Computed values

Q: What does rev-vdW-DF2 give for an antiparallel bilayer of SnS2 sliding from AbC AcB to AbC BaC stacking (at -4% biaxial strain, sites lettered from the bottom, anions in capitals) (remark: not checked against measurements)?
A: The strained lattice constant a (fixed at the isolated layer's value at this strain) is 3.529 angstrom, the change in the electrostatic potential step (top vacuum minus bottom vacuum) is -10.7 mV, the 2D ferroelectric polarization (half the magnitude of the out-of-plane dipole change per area on switching) is 0.047 pC/m, the single-layer 2D elastic constant C11 is 97.1 N/m and the single-layer 2D elastic constant C12 is 28.1 N/m.

Q: What does r2SCAN+rVV10 give for a two-quintuple-layer α-In₂Se₃ slab (tetrahedral sides away from the van der Waals gap) during interlayer slip from AbBcA-BaCcB to AbBcA-CbAaC (at +2% biaxial strain, sites lettered from the bottom, anions in capitals) (remark: not checked against measurements)?
A: The strained lattice constant a (fixed at the isolated layer's value at this strain) is 4.108 angstrom, the magnitude of the electrostatic potential step across a lone α-In2Se3 layer on this lattice is 1.325 V, the change in the electrostatic potential step (top vacuum minus bottom vacuum) is -34.4 mV, the 2D ferroelectric polarization (half the magnitude of the out-of-plane dipole change per area on switching) is 0.152 pC/m, the interlayer binding energy Eb is 16.18 meV/Å² and the peak shear stress between the layers is 367 MPa.

Q: What does r2SCAN+rVV10 give for a 5-layer stack of WSe2 in AbA BcB CaC AbA BcB stacking (sites lettered from the bottom, anions in capitals)?
A: The lattice constant (fixed at the monolayer value) is 3.303 angstrom, the potential step ΔV (upper minus lower vacuum) is -194.0 mV and the out-of-plane dipole moment per unit area P_2D (positive upward) is -1.718 pC/m.

Q: What does rev-vdW-DF2 give for a bilayer of MoSSe (S-Mo-Se from the bottom) on MoSe2 sliding from AbA BcB to AbA CaC stacking (sites lettered from the bottom, anions in capitals, strained to a common lattice) (remark: not checked against measurements)?
A: The unit-cell parameter is 3.259 angstrom, the change in the electrostatic potential step (top vacuum minus bottom vacuum) is 133.5 mV and the 2D ferroelectric polarization (half the magnitude of the out-of-plane dipole change per area on switching) is 0.591 pC/m.

Q: What does r2SCAN+rVV10 give for a stack of MoSe2, MoSe2 and WSe2 (bottom to top) in AbA BcB CaC stacking (sites lettered from the bottom, anions in capitals, strained to a common lattice) (remark: not checked against measurements)?
A: The unit-cell parameter is 3.303 angstrom, the MoSe₂ layer strain (biaxial) is 0.01 %, the WSe₂ layer strain (biaxial) is -0.02 %, the binding energy per pair of adjacent layers is 21.57 meV/Å², the potential step ΔV (upper minus lower vacuum) is -62.0 mV and the out-of-plane dipole moment per unit area P_2D (positive upward) is -0.549 pC/m.

Task: estimate the optB86b-vdW result for a bilayer of WSSe (S-W-Se from the bottom) sliding from AbA BaB to AbA CbC stacking (sites lettered from the bottom, anions in capitals) (remark: not checked against measurements).
Answer: lattice constant (fixed at the monolayer value) 3.232 angstrom, change in the electrostatic potential step (top vacuum minus bottom vacuum) -14.0 mV and 2D ferroelectric polarization (half the magnitude of the out-of-plane dipole change per area on switching) 0.062 pC/m

Task: estimate the r2SCAN+rVV10 result for an antiparallel bilayer of CdBr2 on InSe sliding from AbbA BaC to AbbA CbA stacking (sites lettered from the bottom, anions in capitals, strained to a common lattice) (remark: not checked against measurements).
Answer: unit-cell parameter 3.991 angstrom, InSe layer strain (biaxial) -0.35 %, CdBr₂ layer strain (biaxial) 0.64 %, change in the electrostatic potential step (top vacuum minus bottom vacuum) 12.9 mV, 2D ferroelectric polarization (half the magnitude of the out-of-plane dipole change per area on switching) 0.057 pC/m and interlayer binding energy (in AbbA BaC stacking) 12.98 meV/Å²

Q: What does optB86b-vdW give for a 5-layer stack of WS2 in AbA CaC AbA BcB CbC stacking (sites lettered from the bottom, anions in capitals) (remark: not checked against measurements)?
A: The lattice constant (fixed at the monolayer value) is 3.168 angstrom, the binding energy per pair of adjacent layers is 25.18 meV/Å², the potential step ΔV (upper minus lower vacuum) is -57.8 mV and the out-of-plane dipole moment per unit area P_2D (positive upward) is -0.512 pC/m.

Task: estimate the r2SCAN+rVV10 result for a 4-layer stack of GaSe in AbbA BccB CaaC AbbA stacking (sites lettered from the bottom, anions in capitals).
Answer: lattice constant (fixed at the monolayer value) 3.751 angstrom

Task: estimate the rev-vdW-DF2 result for a stack of MoS2, MoS2 and WS2 (bottom to top) in AbA BcB AbA stacking (sites lettered from the bottom, anions in capitals, strained to a common lattice) (remark: not checked against measurements).
Answer: unit-cell parameter 3.166 angstrom, binding energy per pair of adjacent layers 22.63 meV/Å², potential step ΔV (upper minus lower vacuum) 34.9 mV and out-of-plane dipole moment per unit area P_2D (positive upward) 0.309 pC/m

Q: What does optB86b-vdW give for a 5-layer stack of BN in Ab Ba Ac Cb Bc stacking (sites lettered from the bottom, anions in capitals) (remark: not checked against measurements)?
A: The lattice constant (fixed at the monolayer value) is 2.510 angstrom, the binding energy per pair of adjacent layers is 25.44 meV/Å², the potential step ΔV (upper minus lower vacuum) is 293.5 mV and the out-of-plane dipole moment per unit area P_2D (positive upward) is 2.599 pC/m.

Task: estimate the optB86b-vdW result for a 4-layer stack of H-MoTe2 in AbA CaC AbA BaB stacking (sites lettered from the bottom, anions in capitals) (remark: not checked against measurements).
Answer: lattice constant (fixed at the monolayer value) 3.518 angstrom, binding energy per pair of adjacent layers 25.29 meV/Å², potential step ΔV (upper minus lower vacuum) -0.3 mV and out-of-plane dipole moment per unit area P_2D (positive upward) -0.003 pC/m

Q: What does LDA give for a stack of α-In2Se3-type Ga2Se3 (fourfold side down), α-In2Se3-type Ga2Se3 (fourfold side up) and α-In2Se3-type Ga2Se3 (fourfold side up) (bottom to top) in AbBcA BaCcB CbAaC stacking (sites lettered from the bottom, anions in capitals) (remark: not checked against measurements)?
A: The lattice constant (fixed at the monolayer value) is 3.736 angstrom.

Q: What does r2SCAN+rVV10 give for a bilayer of WSSe (Se-W-S from the bottom) on MoSSe (S-Mo-Se from the bottom) sliding from AbA BcB to AbA CaC stacking (sites lettered from the bottom, anions in capitals, strained to a common lattice) (remark: not checked against measurements)?
A: The unit-cell parameter is 3.236 angstrom, the biaxial strain of the MoSSe (S-Mo-Se from the bottom) layer is 0.02 %, the magnitude of the electrostatic potential step across a lone MoSSe layer on this lattice is 0.741 V, the biaxial strain of the WSSe (Se-W-S from the bottom) layer is -0.02 %, the magnitude of the electrostatic potential step across a lone WSSe layer on this lattice is 0.716 V and the change in the electrostatic potential step (top vacuum minus bottom vacuum) is 71.5 mV.

Task: estimate the optB86b-vdW result for a 3-layer stack of InSe in AbbA BaaB AbbA stacking (sites lettered from the bottom, anions in capitals) (remark: not checked against measurements).
Answer: lattice constant (fixed at the monolayer value) 4.022 angstrom, binding energy per pair of adjacent layers 18.51 meV/Å², potential step ΔV (upper minus lower vacuum) 0.0 mV and out-of-plane dipole moment per unit area P_2D (positive upward) 0.000 pC/m

Q: What does r2SCAN+rVV10 give for a single layer of Ga₂S₃ adopting an α-In₂Se₃-type lattice (at +4% biaxial strain, relaxed from a polar start, fourfold metal below and sixfold above) (remark: not checked against measurements)?
A: The unit-cell parameter is 3.737 angstrom, the thickness t between the top and bottom planes of atoms is 5.77 angstrom, the height of the middle anion above the metals' mean is 0.339 Å, the out-of-plane dipole moment per unit area P_2D (positive upward) is -12.96 pC/m, the electrostatic potential jump across the slab, top minus bottom vacuum is -1.463 V and the mean in-plane 2D stress (positive if tensile) is 5.42 N/m.

Q: What does r2SCAN+rVV10 give for a stack of two antiparallel HfSe₂ monolayers slipping from the AbC AcB to the AbC BaC stacking sequence (at -4% biaxial strain, sites lettered from the bottom, anions in capitals) (remark: not checked against measurements)?
A: The strained lattice constant a (fixed at the isolated layer's value at this strain) is 3.598 angstrom, the change in the electrostatic potential step (top vacuum minus bottom vacuum) is -164.8 mV, the 2D ferroelectric polarization (half the magnitude of the out-of-plane dipole change per area on switching) is 0.730 pC/m, the interlayer binding energy Eb is 18.40 meV/Å², the sliding energy barrier is 12.07 meV per unit cell and the interlayer slip barrier per unit interface area is 1.076 meV/Å².

Q: What does rev-vdW-DF2 give for a 4-layer stack of WSi2N4 in AbBcBbA BcCaCcB CaAbAaC AbBcBbA stacking (sites lettered from the bottom, anions in capitals) (remark: not checked against measurements)?
A: The lattice constant (fixed at the monolayer value) is 2.909 angstrom, the binding energy per pair of adjacent layers is 23.63 meV/Å², the potential step ΔV (upper minus lower vacuum) is 419.7 mV and the out-of-plane dipole moment per unit area P_2D (positive upward) is 3.716 pC/m.

Task: estimate the optB86b-vdW result for a 6-monolayer-thick MoSe₂ film with AbA/BcB/CaC/AbA/BcB/CaC stacking order (sites lettered from the bottom, anions in capitals) (remark: not checked against measurements).
Answer: lattice constant (fixed at the monolayer value) 3.291 angstrom, binding energy per pair of adjacent layers 24.98 meV/Å², potential step ΔV (upper minus lower vacuum) -261.8 mV and out-of-plane dipole moment per unit area P_2D (positive upward) -2.318 pC/m

Q: What does LDA give for a 5-layer stack of MoS2 in AbA BcB AbA BcB CaC stacking (sites lettered from the bottom, anions in capitals) (remark: not checked against measurements)?
A: The lattice constant (fixed at the monolayer value) is 3.120 angstrom, the potential step ΔV (upper minus lower vacuum) is -168.1 mV and the out-of-plane dipole moment per unit area P_2D (positive upward) is -1.488 pC/m.

Task: estimate the rev-vdW-DF2 result for a stack of two antiparallel PtSe₂ monolayers slipping from the AbC AcB to the AbC BaC stacking sequence (at +2% biaxial strain, sites lettered from the bottom, anions in capitals) (remark: not checked against measurements).
Answer: strained lattice constant a (fixed at the isolated layer's value at this strain) 3.787 angstrom, change in the electrostatic potential step (top vacuum minus bottom vacuum) -168.0 mV, 2D ferroelectric polarization (half the magnitude of the out-of-plane dipole change per area on switching) 0.744 pC/m, single-layer 2D elastic constant C11 68.0 N/m and single-layer 2D elastic constant C12 15.3 N/m

Task: estimate the LDA result for a single layer of In₂S₃ adopting an α-In₂Se₃-type lattice (at +2% biaxial strain, relaxed from a polar start, fourfold metal below and sixfold above) (remark: not checked against measurements).
Answer: unit-cell parameter 3.902 angstrom, thickness t between the top and bottom planes of atoms 6.21 angstrom, height of the middle anion above the metals' mean 0.405 Å, out-of-plane dipole moment per unit area P_2D (positive upward) -13.29 pC/m, electrostatic potential jump across the slab, top minus bottom vacuum -1.501 V and mean in-plane 2D stress (positive if tensile) 2.15 N/m